{"compound": "trigonal BaLuCu2Ge2", "space_group": "No. 164", "method": "DFT-LDA", "calculated band gap [eV]": 0.00}
{"compound": "orthorhombic CuSi2P3", "space_group": "No. 44", "system": "-1% biaxial strain in the (100) plane", "method": "DFT (PBEsol)", "lowest optical phonon frequency at Γ (imaginary shown as negative) [cm^-1]": 83.10, "average lattice thermal conductivity at 300 K [W/mK]": 28.00, "isotropic average of the lattice thermal conductivity tensor at 300 K in the absence of isotopic disorder [W/mK]": 28.45}
{"compound": "tetragonal ordered Mg0.2Zn0.8Se", "space_group": "No. 82", "method": "DFT-LDA", "E_form [eV/atom]": -0.71}
{"compound": "BaPb3F8", "space_group": "Pm-3m", "method": "TASK", "electron effective mass [mₑ]": 1.25}
{"compound": "rhombohedral Mg2Hg3STe4", "space_group": "No. 160", "method": "DFT (PBEsol)", "K0 [GPa]": 41}
{"compound": "Sn3Ge3Se3STe2", "space_group": "Cm", "method": "PET-OMAD-S (machine-learned potential)", "E_form [eV/atom]": -0.28}
{"compound": "orthorhombic CaSn2Se3", "space_group": "No. 71", "method": "DD-RSH-CAM", "calculated band gap [eV]": 0.65}
{"compound": "In4Al3GaO12", "space_group": "P-1", "method": "DFT (PBEsol)", "volume per atom [Å^3/atom]": 10.0}
{"compound": "hexagonal Rb3AgTe", "space_group": "No. 176", "method": "r2SCAN meta-GGA", "E_form [eV/atom]": -0.67}
{"compound": "monoclinic Zr2GaSi2", "space_group": "No. 15", "method": "r2SCAN meta-GGA", "average Ga-site bond length (4 nearest neighbors) [Å]": 2.565}
{"compound": "rhombohedral TaNSe", "space_group": "No. 166", "method": "PBEsol0", "calculated Eg^dir [eV]": 1.400}
{"compound": "tetragonal Ba2SrLa3Ca6", "space_group": "No. 107", "system": "+3% biaxial strain in the (110) plane", "method": "DFT (PBEsol)", "volume per atom [Å^3/atom]": 43.7}
{"compound": "LaMo2Ga2C", "space_group": "P4/mmm", "system": "on the lattice of LaMo2Si2C", "method": "HSE12s", "near-Fermi-level density of states (DOS, window half-width ≈ 0.2 eV) [states/eV per atom]": 0.358}
{"compound": "Mg2CdZnO4", "space_group": "P-4m2", "method": "optPBE-vdW", "lowest optical phonon frequency at Γ (imaginary shown as negative) [cm^-1]": 76.39}
{"compound": "rhombohedral YAsO3", "space_group": "No. 160", "method": "PET-MAD-S 1.6 (machine-learned potential)", "lowest optical phonon frequency at Γ (imaginary shown as negative) [cm^-1]": 134.6, "average lattice thermal conductivity at 300 K [W/mK]": 6.303, "κph(300 K) perpendicular to the c axis [W/mK]": 6.644, "c-axis lattice thermal conductivity at 300 K [W/mK]": 5.621, "isotropic average of the lattice thermal conductivity tensor at 300 K in the absence of isotopic disorder [W/mK]": 6.305}
{"compound": "ScPd5S", "space_group": "P4/mmm", "method": "r2SCAN meta-GGA", "E_form [eV/atom]": -0.65}
{"compound": "monoclinic Ga2AlSb3", "space_group": "No. 8", "method": "r2SCAN meta-GGA", "volume per atom [Å^3/atom]": 29.1}
{"compound": "tetragonal MoAl2Cu", "space_group": "No. 123", "method": "HSE06 hybrid DFT", "remark": "doubtful: it includes the strain energy of another functional's geometry", "E_form [eV/atom]": -0.09}
{"compound": "NaGeSb", "space_group": "P63mc", "system": "+2% biaxial strain in the (0001) plane, other dimensions held", "method": "r2SCAN meta-GGA", "lowest optical phonon frequency at Γ (imaginary shown as negative) [cm^-1]": 31.06}
{"compound": "tetragonal RbCl2", "space_group": "No. 139", "method": "r2SCAN meta-GGA", "volume per atom [Å^3/atom]": 35.3}
{"compound": "rhombohedral Y3Ag3ZrTe8", "space_group": "No. 166", "method": "DFT (PBEsol)", "lowest optical phonon frequency at Γ (imaginary shown as negative) [cm^-1]": -45.27}
{"compound": "triclinic AuBiW2O8", "space_group": "No. 2", "method": "vdW-DF-C09", "remark": "doubtful", "electron effective mass [mₑ]": 1.26}
{"compound": "tetragonal Hf6Ga2C", "space_group": "No. 123", "method": "HSE12s", "calculated band gap [eV]": 0.00}
{"compound": "rhombohedral Ga5Al2P3Sb4", "space_group": "No. 160", "system": "+1.5% biaxial strain in the (0001) plane", "method": "PET-OMAD-S (machine-learned potential)", "strain energy per atom [meV atom⁻¹]": 4.184, "average in-plane normal stress (+ tensile, − compressive) [GPa]": 1.766}
{"compound": "hexagonal bismuth selenide bromide", "space_group": "No. 186", "system": "+2.25% biaxial strain in the (0001) plane, other dimensions held", "method": "r²SCAN+D3(BJ)+SOC", "strain energy per atom [meV atom⁻¹]": 7.078, "average in-plane normal stress (+ tensile, − compressive) [GPa]": 1.524}
{"compound": "rhombohedral PdCu2Sn4", "space_group": "No. 166", "method": "r²SCAN+SOC", "volume per atom [Å^3/atom]": 20.4}
{"compound": "NbSiP", "space_group": "P4/nmm", "system": "+1.5% shear strain between [001] and [110]", "method": "PET-OMAD-S (machine-learned potential)", "remark": "without LO-TO splitting", "highest optical phonon frequency at Γ [cm^-1]": 459}
{"compound": "trigonal Al3As2Bi", "space_group": "No. 156", "method": "DFT-LDA", "volume per atom [Å^3/atom]": 25.0}
{"compound": "Pd2In3", "space_group": "P-3m1", "system": "+1% uniaxial strain along [11-20]", "method": "revTPSS", "calculated band gap [eV]": 0.00}
{"compound": "monoclinic BiSbSeTe2", "space_group": "No. 10", "system": "-1.5% uniaxial strain along [010]", "method": "r²SCAN+D3(BJ)", "lowest optical phonon frequency at Γ (imaginary shown as negative) [cm^-1]": 40.11}
{"compound": "tetragonal ordered Hf0.75Ti0.25Sn2", "space_group": "No. 89", "method": "PET-OMat-S (machine-learned potential)", "G_VRH [GPa]": 27.96, "Young's modulus (Voigt–Reuss–Hill average) [GPa]": 72.41, "frequency of the highest optical mode at Γ in the computed cell [cm^-1]": 225.7, "νH": 0.295, "longitudinal wave velocity of the polycrystalline aggregate [km/s]": 3.337, "S-wave velocity of the polycrystalline material [km/s]": 1.800}
{"compound": "trigonal HgCd3S2Te2", "space_group": "No. 156", "method": "HSE06 hybrid DFT", "calculated band gap [eV]": 0.51}